| formula | symmetry | system | theory | remark | result | expt. |
|---|---|---|---|---|---|---|
| AuPdNiGa | Pmmm | - | MACE-MPA-0 (machine-learned potential) | - | ΔHf -0.28 eV atom⁻¹ | - |
| Hf₃NbO₈ | P-4m2 | -0.75% biaxial strain in the (001) plane | r²SCAN | - | unit cell dimension a 3.531 Å; length of lattice vector c 10.31 Å; ρ_calc 9.765 g/cm^3; average distance from each atom to its closest neighbor 2.038 Å; minimum first-shell coordination distance d_min of Hf 2.042 Å; d_max from Hf to its first coordination shell 2.043 Å | - |
| Cu₄Al₃ | R3 | - | HISS | - | calculated E_gap 0.00 eV | Cu4Al3 (monoclinic): band gap 0 eV (metallic, no gap) |
| V₂PdAsS₄ | P312 | - | PET-MAD-S 1.6 (machine-learned potential) | without LO-TO splitting | maximum zone-center phonon frequency (no LO-TO splitting) 481 cm-1 | - |
| Mg2ScN | R-3m | - | BEEF-vdW | - | VRH shear modulus G 27.45 GPa; VRH Young's modulus 71.61 GPa; elastic stiffness constant C11 149.3 GPa; elastic stiffness constant C12 39.95 GPa; elastic stiffness constant C13 23.54 GPa; elastic stiffness constant C33 94.55 GPa | - |
| WIn₂OF₅ | I4mm | at 3 GPa | GGA-PBEsol | - | electronic density of states near the Fermi level (within about 0.2 eV) 0.595 states/eV per atom | - |
| Ga₄Al₃NAs₆ | R3m | - | TASK | - | calculated E_gap 0.94 eV | - |
| Ni₂AuAl | F-43m | - | LDA | - | ΔHf -0.30 eV atom⁻¹ | - |